Q: What does hybrid DFT (HSE06) give for a vacant La site in A-type lanthanum(III) oxide (charge -2, spin 1/2, about Cs symmetry, nucleus: La with 7 O at 2.31 to 2.79 Å, 2.73 Å from the atom with the most spin, mean of 2 alike) (remark: this charge is never the stable one; the state is in doubt; the isotropic part lacks core polarization)?
A: The smallest-magnitude principal value of the ¹³⁹La hyperfine tensor is 4.99 MHz, the lanthanum-139 principal hyperfine constant A_2 (second largest in magnitude) is -12.9 MHz and the eigenvalue of the ¹³⁹La hyperfine interaction tensor with the largest absolute value is -13.0 MHz.